detailed balance with unit sticking on rev-vdW-DF2 gives Al(EtCp)Cl2 adsorbed on Al-terminated Ni2Al3(10-11) (remark: this method missed its lab check on binding energies) a log10 of the desorption rate constant in s⁻¹ (200 °C) of -9.2, a log10 of the desorption rate constant in s⁻¹ (300 °C) of -4.6 and a log10 of the desorption rate constant in s⁻¹ (400 °C) of -1.4. detailed balance with unit sticking on rev-vdW-DF2 predicts that AlH₂Cl on η2-CuAl(001) with mixed Al/Cu termination (cell axes ordered b < c < a) (remark: this method missed its lab check on binding energies) has a log10 of the desorption rate constant in s⁻¹ (200 °C) of -4.7, a log10 of the desorption rate constant in s⁻¹ (300 °C) of -0.9 and a log10 of the desorption rate constant in s⁻¹ (400 °C) of 1.6.